First-principles data

## Ni₉Sc₂Ti (P4/mmm)
r²SCAN results
average Bader volume of Sc: 9.2 Å3
average Bader volume of Ti: 8.9 Å3
average Bader volume of Ni: 13.0 Å3

## BaWF7 (P21/c)
r²SCAN+U results
average Bader volume of Ba: 24.6 Å3
average Bader volume of W: 9.4 Å3
average Bader volume of F: 14.9 Å3

## CaPaS₆U (P3̄1c)
r²SCAN+rVV10 results
average Bader volume of Ca: 14.5 Å3
average Bader volume of Pa: 18.7 Å3
average Bader volume of U: 18.3 Å3
average Bader volume of S: 31.4 Å3

## AlF₆In (R3̄)
r²SCAN results
average Bader volume of In: 11.0 Å3
average Bader volume of Al: 3.0 Å3
average Bader volume of F: 14.3 Å3

## Ag7Au3Sb (P3m1)
r²SCAN results
average Bader volume of Ag: 17.8 Å3
average Bader volume of Au: 21.5 Å3
average Bader volume of Sb: 20.3 Å3

## InNa₆Sn₂ (R3̄m)
r²SCAN results
average Bader volume of Na: 12.4 Å3
average Bader volume of In: 53.1 Å3
average Bader volume of Sn: 69.9 Å3

## Ge₂Ir₂Sm (P4/nmm)
r²SCAN results
average Bader volume of Sm: 17.6 Å3
average Bader volume of Ir: 21.9 Å3
average Bader volume of Ge: 14.3 Å3

## CaLaIrCu (Amm2)
r²SCAN results
average Bader volume of Ca: 14.7 Å3
average Bader volume of La: 24.8 Å3
average Bader volume of Ir: 32.6 Å3
average Bader volume of Cu: 23.2 Å3

## B2 iron monosilicide
r²SCAN results
average Bader volume of Fe: 10.8 Å3
average Bader volume of Si: 9.5 Å3

## N₂OZr₂ (P1)
r²SCAN results
average Bader volume of Zr: 10.9 Å3
average Bader volume of O: 13.5 Å3
average Bader volume of N: 15.0 Å3

## Ca₂MnPt₂ (Immm)
r²SCAN results
average Bader volume of Ca: 14.0 Å3
average Bader volume of Mn: 18.5 Å3
average Bader volume of Pt: 30.5 Å3

## CoRh6Zn (C2/m)
r²SCAN results
average Bader volume of Co: 10.2 Å3
average Bader volume of Rh: 14.5 Å3
average Bader volume of Zn: 10.3 Å3